Ba2SrTi3O9 (No. 25), uniaxial [100] strain of +1% / r2SCAN / ΔE vs. the undeformed cell 0.864 meV atom⁻¹ / uniaxial stress σ (positive in tension) 2.357 GPa